According to PET-MAD-S 1.6 (machine-learned potential), HfZr6In (P-6m2) has an enthalpy of formation of -0.12 eV atom⁻¹.
At the r²SCAN+rVV10 level, a (001) slab of strontium hexafluorogermanate (Fm-3m) (12.6-Å-thick slab) shows a surface energy per unit area of 0.36 J m⁻².
At the LDA level, a substitutional Pd impurity at the Au site in intermetallic Y3Au2Al3 (P31m) (substitution level 1/6) (remark: doubtful: it includes the strain energy of another functional's geometry) shows an energy of substitution of -0.15 eV.
At the rMS-RPBEl level, a (110) slab of intermetallic ScTiCo2 (P4/mmm) (8.4-Å-thick slab) (remark: doubtful) shows a work function Φ of 3.91 eV.
According to HSEsol, a (001) slab of zinc(II) oxide (Pnma) (7.8-Å-thick slab) has an EA of 3.33 eV. Experimentally, ZnO (P63mc) has an electron affinity of 4.2 eV (approximate value).
At the HSE06 level, a (10-10) slab of Rh2Ga2Ge (rhodium gallium germanide) (P-3m1) (3.6-Å-thick slab) (remark: doubtful) shows a work function Φ of 4.45 eV.
According to r²SCAN+rVV10, NbTi2TeSe5 (Cm) has a volumetric mass density of 5.549 g/cm³, a mean nearest-neighbour distance of 2.574 Å, a lattice parameter along the a axis of 16.63 Å, a lattice parameter b of 3.542 Å, a cell parameter along the c axis of 7.663 Å and a cell angle beta (conventional cell) of 109.4 degrees.
At the HSE06 level, a (110) slab of Ga3N2P (Cmc21) (10.2-Å-thick slab) shows a calculated direct gap E_g,dir of 2.749 eV.
According to PBEsol, neutral Al on the Ag site (next to 5 Ag, 5 Al and 2 Y) in intermetallic YAg7Al5 (C2) (26-site supercell) has an average DOS within approximately ±0.4 eV of the Fermi level of 0.278 states/eV per atom.
At the HSE06 level, the (10-10) surface of Zr3Co2PdAl3 (P-62m) (6.0 Å film) shows a calculated E_g of 0.00 eV.
According to PET-MAD-S 1.6 (machine-learned potential), Lu4Se3S (Pm-3m) has a mean atomic volume of 21.5 Å³/atom.
At the HISS level, a (100) slab of VAlO3 (vanadium aluminum oxide) (P21/m) (4.9-Å-thick slab) (remark: not the ground state) shows a calculated E_g of 3.41 eV.
At the r2SCAN level, Zn substituting for Cu in Ag3CuF8 (R-3m) (1 in 4) shows a total spin magnetic moment of the cell of 3 Bohr magnetons and a largest atomic spin magnetic moment of 1.077 Bohr magnetons.
At the EAM (force field) level, Pt4Au5 (I4/mmm) shows an elastic stiffness c44 of 46.38 GPa, a Hill-averaged Poisson ratio of 0.391, a polycrystalline longitudinal elastic wave velocity v_l of 3.233 km/s, a S-wave velocity of the polycrystalline material of 1.366 km/s and a Debye temperature from elastic wave velocities of 178.3 K.
At the PBEsol level, a (010) slab of ordered Mg0.25Cd0.75S0.75Se0.25 (Cm) (6.2-Å-thick slab) shows a surface energy per unit area of 0.48 J m⁻².
At the HSE06 level, a (010) slab of MgCd5Te6 (magnesium cadmium telluride) (Cm) (20.6-Å-thick slab) shows an EA of 3.84 eV.
At the PBEsol level, a (010) slab of La6PSb5 (C2/m) (6.8-Å-thick slab) shows a work function Φ of 3.69 eV.
According to r2SCAN, RhMnNi2Se8 (rhodium manganese nickel selenide) (C2/m) (remark: not the ground state; doubtful: it includes the strain energy of another functional's geometry) has an enthalpy of formation of -0.43 eV atom⁻¹.
According to PBEsol, La3NiSn (P63/mmc) has a bulk elastic modulus of 48 GPa.
At the r2SCAN level, a substitutional Se impurity at the O site (site 5 of 5) in B-type yttrium(III) oxide (substitution level 1/18) shows a calculated largest eigenvalue gap in the neighborhood of the Fermi level of 3.998 eV and a calculated energy separation between the highest filled and lowest empty states of 3.998 eV. When undoped Y2O3 (Ia-3) is measured, the band gap is 5.8 eV.
At the r²SCAN+rVV10 level, a neutral Fe vacancy (7-fold site) in Sc3Fe7Ga2 (C2/m) (36-atom cell) shows an average DOS within approximately ±0.4 eV of the Fermi level of 0.644 states/eV per atom, a spin polarisation in the vicinity of the Fermi level of -33.90 %, a total spin magnetic moment of the cell of 39 Bohr magnetons and a largest atomic spin magnetic moment of 2.712 Bohr magnetons.
At the r2SCAN level, a neutral vacancy on the Sc sublattice in ScInGaN3 (scandium indium gallium nitride) (C2/m) (pure-element reservoirs, 24-atom supercell) shows a formation enthalpy of 9.14 eV.
According to optB88-vdW, neutral Nb on the Ta site in intermetallic TaNb2Mo3 (Pmma) (pure-element reservoirs, 24-atom supercell) (remark: doubtful: it includes the strain energy of another functional's geometry) has a formation enthalpy of 0.03 eV.
At the LDA level, the (101) surface of BaCaPb (P4/nmm) (8.9 Å film) shows a surface energy per unit area of 0.85 J m⁻².